First-principles data

DFT (r2SCAN) run on Fe2Pt8Au (C2/m) finished: Fe 3d electron count per atom (filled states) = 6.4, iron 3d band centre (filled states only, Fermi level at zero) = -4.00 eV, Pt 5d electron count per atom (filled states) = 9.0, platinum 5d band centre (filled states only, Fermi level at zero) = -3.39 eV, Au 5d electron count per atom (filled states) = 9.6, gold 5d band centre (filled states only, Fermi level at zero) = -4.52 eV
DFT (r2SCAN) run on Pr6Fe13Au (I4/mcm) finished: Pr 5d electron count per atom (filled states) = 2.5, praseodymium 5d band centre (filled states only, Fermi level at zero) = -1.47 eV, Fe 3d electron count per atom (filled states) = 6.7, iron 3d band centre (filled states only, Fermi level at zero) = -2.54 eV, Au 5d electron count per atom (filled states) = 9.6, gold 5d band centre (filled states only, Fermi level at zero) = -4.72 eV